First-principles data

1. RuTa2 [I4/mmm, tetragonal]: r2SCAN+SOC electronic density of states near the Fermi level (within about 0.2 eV) 0.897 states/eV per atom, average electron speed at the Fermi level 3.667 10⁵ m/s